Dy2O4 (space group C2/m) by HSE06 (remark: 4f levels left out) => computed min. direct gap 5.92 eV, computed Eg (with SOC) 5.65 eV
Si3P4 (space group I-42m) by HSE06 => computed min. direct gap 1.28 eV